Computed values

[PBEsol] Ba₂SnPbO₆ in P4/mmm: E_form = -2.0 eV per atom
[PBE] GaBNAs in R3m (remark: doubtful: it includes the strain energy of another functional's geometry): E_form = -0.2 eV per atom
[WC] InAgCu₂ in P3̄m1: E_form = 0.2 eV per atom
[LDA] K₅AuPBi in P6₃mc: E_form = -0.4 eV per atom